r2SCAN gives Zn at the Σ7 (321)[-111] symmetric tilt grain boundary in bcc Mo (substituting for Mo 0.8 Å from the boundary plane, one solute atom per 0.93 nm²) (remark: this method missed its lab check) a solute segregation energy, referenced to a substitutional site in bulk Mo (negative values favour segregation) of -0.33 eV.